Computed values

compound	system	theory	remark	lg of the rate of uptake on Si3N4 divided by the rate of uptake on SiO2, T = 250 °C	lg of the rate of uptake on Si3N4 divided by the rate of uptake on SiO2, T = 350 °C
amorphous Si3N4 with 4.3 NH2 and 4.3 NH per nm² versus amorphous SiO2 with 4.1 OH per nm²	initial uptake of bis(acetylacetonato)dicarbonylruthenium with no inhibitor, precursor at 10 Pa	transition-state theory on HSE06-D3(BJ)//r2SCAN+rVV10 (no better than guessing on published processes)	r2SCAN+rVV10 missed its lab check on sticking probabilities; first steps on ideal surfaces, not a film's selectivity; one patch of a glass that a learned potential made; the slab has a lower form; this approach missed its lab check on selectivity; uptake on Si3N4 may be too low; uptake on SiO2 is rough	0.2	-0.5